Computed values

r2SCAN+rVV10 predicts that amorphous 29ZrO2-28TiO2-23SrO-20SiO2 (mol%) (remark: a learned potential made the glass) has a Cahill-Pohl minimum thermal conductivity at 300 K of 0.98 W/(m K), a Cahill-Pohl minimum thermal conductivity at high temperature of 1.1 W/(m K), a longitudinal speed of sound of 5.41 km/s and a transverse speed of sound of 2.91 km/s. DFT (r2SCAN) predicts that amorphous Fe73B15Ti12 alloy (remark: a learned potential made the glass) has a harmonic heat capacity (500 K) of 0.490 J/(g K) and a harmonic heat capacity (600 K) of 0.498 J/(g K). r2SCAN+rVV10 predicts that amorphous Al89Ba11 oxynitride with 43% N (remark: a learned potential made the glass; this method failed its lab check; its conductivities tend to be low) has a Allen-Feldman thermal conductivity (100 K) of 0.432 W/(m K), a Allen-Feldman thermal conductivity (150 K) of 0.693 W/(m K), a Allen-Feldman thermal conductivity (200 K) of 0.892 W/(m K), a Allen-Feldman thermal conductivity (250 K) of 1.04 W/(m K), a Allen-Feldman thermal conductivity (400 K) of 1.28 W/(m K) and a Allen-Feldman thermal conductivity (500 K) of 1.36 W/(m K). hybrid DFT (HSE06) gives a F atom occupying an O site in a-Ti33.33O66.67 (remark: this method missed its lab check; a learned potential made the glass; only 2 of 6 sites gave a value) a standard deviation over sites of the vertical level above valence band (charge -1 to 0) of 0.01 eV. r2SCAN+rVV10 predicts that amorphous 25.6Ga2O3-24.8In2O3-49.6ZnO (mol%) (remark: a learned potential made the glass) has a mean Born charge (Ga) of 2.90 e, a mean Born charge (In) of 3.20 e, a mean Born charge (O) of -2.06 e and a mean Born charge (Zn) of 2.12 e. r2SCAN+rVV10 predicts that amorphous 21.2Nb2O5-8.5SiO2-70.3TeO2 (mol%) (remark: a learned potential made the glass) has a harmonic heat capacity (500 K) of 0.489 J/(g K) and a harmonic heat capacity (600 K) of 0.506 J/(g K). DFT (r2SCAN) predicts that amorphous Al43Si29Ta28 oxide (remark: a learned potential made the glass) has a formation energy of -2.993 eV/atom. r2SCAN+rVV10 gives amorphous Bi65Ta22W13 oxide (remark: a learned potential made the glass; this method failed its lab check; its conductivities tend to be low) a Allen-Feldman thermal conductivity at 300 K of 0.512 W/(m K) and a thermal diffusivity at 300 K of 0.246 mm²/s.